1. clean Ru(0001) surface, band of the bend of CH bonded to two C and Ru (mixed with the C-C stretch of CH bonded to two C and Ru; the 3rd highest in wavenumber of 6 such; 3 modes per cell) at the reacting site after the step RuCp2 → C10H9Ru* + H* (RuCp2 dissociates at a C-H bond of a ring), 1.0 nm² cell: rev-vdW-DF2 (remark: such values missed their lab check in r2SCAN+rVV10; the product may have lower forms) intensity-weighted centroid of the harmonic frequencies 1037 1/cm
2. gaseous B(AsH3), name: (arsine)boron: binary-encounter-Bethe (BEB) theory on G0W0 levels//ωB97X-D3(BJ) (remark: not checked against measurements) Maxwellian-averaged ionization rate coefficient at an electron temperature of 2 eV 9.1e-16 m³/s, Maxwellian-averaged ionization rate coefficient at an electron temperature of 3 eV 4.6e-15 m³/s, Maxwellian-averaged ionization rate coefficient at an electron temperature of 5 eV 2e-14 m³/s, Maxwellian-averaged ionization rate coefficient at an electron temperature of 10 eV 7.9e-14 m³/s
3. alpha-Al2O3 [R-3c], Ca on Al's site next to N on O's site, charge 0, atom: Al with 5 O at 1.77 to 2.16 Å and 1 N at 1.90 Å, 1.9 Å from the defect: r²SCAN ΔSCF (remark: such values missed their lab check, which had only other elements) Al 2p core-level shift relative to the perfect crystal -0.21 eV, initial-state Al 2p binding-energy shift with respect to the pristine crystal -0.17 eV, final-state contribution to the Al 2p core-level shift relative to the perfect crystal -0.04 eV
4. CH4* → CH3* + H* on Al/Cu-terminated θ-CuAl2(101): harmonic transition-state theory on optB88-vdW//rev-vdW-DF2 (remark: the same calculation in rev-vdW-DF2 missed its lab check on barriers) log10 k_fwd (s⁻¹) at 200 °C -5.9, log10 k_fwd (s⁻¹) at 300 °C -3.1, log10 k_fwd (s⁻¹) at 400 °C -1.1, log₁₀(k_−1/s⁻¹), reverse step, per site with θ = 1 for each reacting adsorbate, T = 300 °C -0.2, reactive sticking coefficient at 300 °C (log10) -14.0
5. gas-phase abstraction Rh(C2H4)2(acac) + Br → Rh(CH3C(O)CHC(CH2)O)(C2H4)2 + HBr, acac: acetylacetonate: ωB97X-D3(BJ) R_C–H (reacting bond in reactant 1) 1.10 Å, BO_Mayer(C–H) of the reacting bond in reactant 1 0.96, Hirshfeld charge q_Rh in reactant 1 0.36 e, reaction-centre C charge in the first reactant by Hirshfeld partitioning -0.12 e
6. α-cristobalite SiO2(101) with 4.9 single silanols per nm², band of the rock of CH3 bonded to C (mixed with the C-O stretch of O bonded to Al and C; the 2nd highest in wavenumber of 3 such; one mode per cell) at the reacting site after the step O-SiMe3* + AlMe2(OiPr) → O-AlMe(OiPr)* + SiMe4 (earlier: SiMe3(NMe2) binds at O-H and loses NMe2 as HNMe2), 1.6 nm² cell: DFT (PBEsol) (remark: not checked against measurements; the product may have lower forms) surface-normal component of the infrared intensity per cell 98 km/mol
7. YF3(010) with a single YF3 unit added, reaction Y(acac)3* → Y(acac)3(g) at the added Y atom (originally bonded to 6 F), 1.66 nm² cell: HSE06-D3(BJ)//r²SCAN+rVV10 (remark: not checked against measurements) desorption energy (E_des) of the etch product 2.32 eV
8. gas-phase dissociation CrCp(OH)⁻ → Cr(OH) + Cp⁻: ωB97M-V//ωB97X-D3(BJ) (remark: not checked against measurements) reaction energy for dissociation at 0 K 2.05 eV
9. zinc-blende SiGe, point defect Nb_Si, an ordered alloy, charge -1, spin 1, about Td symmetry: DD-PBE0 on HSE06 geometries total germanium spin population 0.30 electrons, total niobium spin population 1.47 electrons, total silicon spin population 0.24 electrons
10. AlN, Zr_Al–Va_Al center, charge 0, spin 1, about Cs symmetry, nucleus: N with 2 Al at 1.81 Å and 1 Zr at 1.95 Å, 3.31 Å from the atom with the most spin: r²SCAN on HSE06 geometries (remark: in a test radical the isotropic part was over 25% off the all-electron value) isotropic hyperfine parameter A_iso of ¹⁴N 3.21 MHz, ¹⁴N dipolar HFCC A_dip (A∥ = A_iso + 2A_dip) 1.23 MHz
11. monoclinic Ga2O3, point defect Cd_Ga, octahedral Ga site, charge -1, no free-carrier scattering, 1e20 defects/cm³: r²SCAN + T-matrix and Boltzmann transport (remark: this method missed its lab check on dopants that give free carriers; the defect's scattering is probably a little low; the longest shear waves are probably too slow) mean defect-induced phonon scattering rate at 1 THz 0.27 ns⁻¹
12. loss of one I atom from adsorbed Hf(NH3)I3 to the Hf/N-terminated HfN(100) surface, leaving Hf(NH3)I2* and I*: r²SCAN+rVV10//rev-vdW-DF2 (remark: this method puts whole depositions too far uphill) energy of reaction with all species adsorbed separately -0.01 eV
13. θ-TaN [P-6m2], Mo migration by the vacancy mechanism, path: the lowest for long-range travel within one plane, on Ta's site, paired with a vacancy of Ta: RPBE (remark: not checked against measurements) Em 3.42 eV
14. shorted metal-ferroelectric-metal structure of Pca2_1 Hf0.5Zr0.5O2(001) with N-terminated TiN(111) as top and bottom electrodes, 8 cation planes thick, ordered alloy, rock-salt TiN strained to fit the film, abrupt single-domain model, polarization counted from cubic fluorite, with 1/2 O removed for each outermost cation at its top interface, polarized away from the top interface: LDA on r²SCAN+rVV10 geometries (remark: not checked against measurements; an electrode reconstructed in the reference capacitor) Φn(top interface) − Φn(stoichiometric top interface) -0.23 eV
15. HfZrO4 [Pc], Sr on Hf's site next to Ta on Hf's site, an ordered alloy, in its lowest form at each charge: hybrid DFT (HSE06) (remark: the spin is unsure; the pair may not be bound; not checked against measurements) change in charged-state formation energy at EF = VBM, q = -3, hydrostatic ΔV/V = -1.5% 316 meV, change in charged-state formation energy at EF = VBM, q = -3, hydrostatic ΔV/V = +1.5% -310 meV, change in defect formation energy at -2% biaxial strain in the (001) plane for charge state -3, with the Fermi level at the VBM 294 meV, change in defect formation energy at +2% biaxial strain in the (001) plane for charge state -3, with the Fermi level at the VBM -419 meV, formation energy change ΔE_form at the VBM for defect charge -3 (uniaxial stress ∥ [100], -1% strain) 4 meV, formation energy change ΔE_form at the VBM for defect charge -3 (uniaxial stress ∥ [100], +1% strain) -22 meV
16. HfC [Fm-3m], Sn migration by the vacancy mechanism, on Hf's site, paired with a vacancy of Hf, rich limits set by the pure elements or spontaneous vacancies, ignoring other compounds: RPBE on r²SCAN geometries (remark: the same calculation in r2SCAN missed its lab check; a lower resting form isn't counted; a lower path may be missing; diffusion in real samples may be far faster) activation energy of diffusion with equilibrium vacancies, Hf-rich 11.30 eV, activation energy of diffusion with equilibrium vacancies, C-rich 10.18 eV
17. Si(CH3)3(OC(CF3)(CHC(CF3)(O)))* → Si(CH3)2(OC(CF3)(CHC(CF3)(O)))* + CH3* on the Cu(111) surface: r²SCAN+rVV10//rev-vdW-DF2 (remark: not checked against measurements) energy of reaction with all species adsorbed separately 0.51 eV
18. TiSi [Pnma], tin impurity atoms dissolved, rich limits set by the pure elements or spontaneous vacancies, ignoring other compounds: optB86b-vdW on r²SCAN geometries (remark: the same calculation in r2SCAN missed its lab check) Q (V_Si mechanism, equilibrium, Ti-rich, from the most stable site) 4.08 eV, activation energy for Si-vacancy-mediated diffusion at equilibrium under Si-rich conditions, referenced to the most stable site 5.62 eV
19. HfSiO4 [I41/amd], P_Si–Va_Si center, charge -3: DFT (r2SCAN) net Bader charge of one silicon atom located 1.1 Å from the centre of the defect 3.23 e, net Bader charge of one oxygen atom located 1.4 Å from the centre of the defect -1.38 e, net Bader charge of one oxygen atom located 1.5 Å from the centre of the defect -1.38 e, net Bader charge of one oxygen atom located 1.7 Å from the centre of the defect -1.38 e, net Bader charge of one oxygen atom located 2.4 Å from the centre of the defect -1.38 e, Bader charge on a single O atom at 2.6 Å from the defect centre, the lower of 2 distinct values there -1.49 e
20. amorphous indium gallium oxide with an atomic In:Ga ratio of 3:1, Ga atom (bonded to 4 O; to 5 O without the defect; 2.40 Å from the defect) at an O vacancy (charge +2; the missing O was bonded to 3 In and 1 Ga; nearest metals In at 1.9 Å, In at 2.2 Å, Ga at 2.4 Å, In at 2.6 Å and In at 3.3 Å): DFT (r2SCAN) (remark: not checked against measurements; a learned potential made the glass; without the cell's charged background, about 0.2 eV higher per unit of positive charge; with the core hole its sign may differ) initial-state ΔBE(Ga 1s) vs. the Ga mean in the defect-free film 0.32 eV, Ga 1s binding energy shift in the initial-state approximation, relative to the same atom without the defect 0.23 eV
21. CF2 adsorbed on fluorinated bixbyite Y2O3(111), with 9.3 F per nm², coverage 0.52 per nm², reacted: split into CF (on O and Y) and F (on Y), 1 C-F bond opened: RPBE-D3//r²SCAN+rVV10 (remark: not checked against measurements; one of several forms of this termination; other products may be lower) reactive adsorption energy from the gas (negative if exothermic) -1.80 eV
22. bare Ir(111) surface, ordered monolayer of the phosphonic acid C12H27O3P (R-PO(OH)2 → RPO3* + H2, R = dodecyl), 4.49 molecules per nm², 2 per cell: r²SCAN+rVV10 on rev-vdW-DF2 geometries (remark: this kind of calculation missed its lab check; such changes were mostly too negative) ΔΦ -1.73 eV
23. clean Ni(111) surface, surface Ni atom (bonded to H and 9 Ni; level with the adsorbate-free surface's top heavy atom; one of 2 alike) beside the adsorbed product of the step SiH4 → SiH3* + H*, coverage 1.20 per nm²: RPBE ΔSCF on r²SCAN+rVV10 geometries (remark: its lab check passed, but had no case like this; the product may have lower forms; about the mean of a spin-split line) Ni 2p3/2 core-level shift with respect to the substrate line -0.21 eV
24. GaN, B_Ga–S_N center, charge +1, Cs symmetry, local vibrational mode: the 7th highest of 8, mostly of atoms other than the defect's B, in a phonon gap: DFT (r2SCAN) fraction of the mode's kinetic energy on one S atom 2.09 Å from the defect B atom 0.66, normalised kinetic energy distribution (KED) weight of the Ga atom contributing more to the mode out of 2 nearby 0.10, fraction of the mode's kinetic energy on one N atom 1.60 Å from the defect B atom 0.04, squared amplitude of the normalized mass-weighted eigenvector on a nearby Ga atom (smaller value of 2 such atoms) 0.04, mode kinetic energy fraction on the defect B 0.03, fraction of the mode's kinetic energy on one N atom 1.59 Å from the defect B atom 0.02
25. GaAs, Mg_Ga–Va_As center, charge +1, spin 1/2, about C3v symmetry, nucleus: As with 4 Ga at 2.44 to 2.47 Å, 6.01 Å from the atom with the most spin, mean of 3 alike: hybrid DFT (HSE06) (remark: this charge is never the stable one; not fully relaxed; rough, as it's sensitive to the k-mesh) quadrupole coupling constant e²qQ/h of ⁷⁵As 14.4 MHz, EFG asymmetry parameter η 0.06
26. Zn diffusing through the bulk of bcc Mo: DFT (r2SCAN) (remark: this method missed its lab check) energy barrier for migration of the pair formed by Zn on a Mo site and a Mo vacancy 1.48 eV
27. interstitial oxygen close to the interface of o-Hf0.5Zr0.5O2(100) with amorphous SiO2, 1.0 Å into the amorphous SiO2 from interface 2, bonded to 1 O at charge +2, bonded to 1 Hf + 1 Si at charge -2: DFT (r2SCAN) (remark: one site in one model; includes a wider rearrangement of the stack; the defect moves or rebonds away from this site; its depth differs with its charge; the same calculation in HSE06 missed its lab check) Hubbard U of the defect level, U_eff, with q = +1 as the middle charge state 0.42 eV, Hubbard U of the defect level, U_eff, with q = 0 as the middle charge state -0.30 eV, Hubbard U of the defect level, U_eff, with q = -1 as the middle charge state -0.87 eV
28. SiH3F + H2 → SiH4 + HF (gas-phase protonolysis): PW6B95-D3(BJ)//ωB97X-D3(BJ) (remark: the same calculation in ωB97M-V missed its lab check on activation energies) enthalpy of activation at 298 K (singlet pathway, from separated reactants) 239.2 kJ mol⁻¹
29. gas-phase dissociative ionization e⁻ + PdCl2(cod) → PdCl(cod)⁺ + Cl + 2 e⁻, cod: 1,5-cyclooctadiene: B2GP-PLYP-D3(BJ)//ωB97X-D3(BJ) (remark: not checked against measurements) 0 K thermochemical threshold energy 9.91 eV
30. TaC [Fm-3m], Be diffusing interstitially: optB86b-vdW on r²SCAN geometries (remark: not checked against measurements) Em (3D) 2.24 eV, solution energy at the highest saddle point, relative to bulk Be 5.71 eV
31. amorphous In-Ga-Zn-O (In:Ga:Zn = 3:1:1), O atom (bonded to 1 In, 1 Ga and 2 Zn at 1.87 to 2.30 Å), defect-free, quenched sample 8: r²SCAN with semicore states (remark: such values missed their lab check; a learned potential made the glass; the sign means little, as η is near 1) NQCC C_Q for ¹⁷O -1.91 MHz
32. diffusion of the pair of substitutional Cl and a vacancy on Ni sites along the Σ7 (321)[-111] symmetric tilt grain boundary in CsCl-type NiAl: DFT (r2SCAN) (remark: not checked against measurements; a path might leave an antisite behind) migration energy barrier in the [-111] direction 2.07 eV, migration energy barrier in the [1-45] direction 2.44 eV, lowest-direction migration energy relative to bulk -0.96 eV, migration barrier in the easiest direction minus the bulk's, plus the segregation energy -2.87 eV